{"formula": "gaseous FeCpMe(CO)2⁻", "case": "doublet, anion of: dicarbonyl(cyclopentadienyl)(methyl)iron", "xc": "ωB97X-D3(BJ)", "Fe Hirshfeld charge [e]": 0.01, "Hirshfeld partial charge on the cyclopentadienyl (Cp) ligand [e]": -0.36, "methyl ligand charge (Hirshfeld) [e]": -0.26, "lowest net charge of one carbonyl ligand from Hirshfeld population analysis [e]": -0.21, "most positive carbonyl ligand charge (Hirshfeld) [e]": -0.18, "unpaired spin population on iron from Hirshfeld analysis": 0.83}